Calculated properties

When a surface Rh atom (bonded to 9 Rh, and to Cl of the adsorbate; 0.1 Å above the adsorbate-free surface's top heavy atom; one of 6 alike) beside reacted Cl2 (split into 2 × Cl (on Rh)) on clean (111) surface of rhodium (adsorption density 1.01 nm⁻²) is calculated with RPBE ΔSCF on r²SCAN+rVV10 geometries (remark: other products may be lower), the Fermi-referenced Rh 3d5/2 XPS binding energy calibrated to a single measured peak is 306.87 eV and the Rh 3d5/2 chemical shift referenced to the substrate's own Rh 3d5/2 line is -0.35 eV.